Simulation summary

At the PBEsol+D3(BJ) level, GaCuBr₄ (space group C2) shows a volume of 26.2 Å³ per atom.
At the v2-sregTM level, NaK2AgO2 (space group I4/mmm) shows a conduction-band effective mass of 0.79 mₑ.
At the r2SCAN level, Al₃Ga₂In₂Sb₇ (space group R3m) (remark: doubtful: the gap is so narrow that the bands may be inverted) shows a directionally averaged hole effective mass (harmonic mean) of 0.089 mₑ.
At the OFR2 level, MgPt₅ (space group P4/mmm) (using the Pt₅Ag cell parameters) shows a calculated Eg of 0.00 eV.
According to PBEsol, HfSrP₂O₈ (space group C2/m) has a polycrystalline shear modulus in the Voigt-Reuss-Hill approximation of 41.60 GPa, a modulus of elasticity (Hill average) of 102.9 GPa, a ν (Hill average) of 0.237, a polycrystalline longitudinal sound velocity of 5.146 km/s and a polycrystalline transverse sound velocity of 3.020 km/s.
According to Stillinger-Weber (force field), Zn₃HgCd₂S₆ (space group P3m1) has a volume of 22.2 Å³ per atom.
According to optB88-vdW, PdNiCuGa (space group I-4m2) has a ΔEf of -0.30 eV atom⁻¹.
At the PET-OMat-S+D3(BJ) (machine-learned potential) level, N (space group P63/mmc) shows a volume of 21.7 Å³ per atom.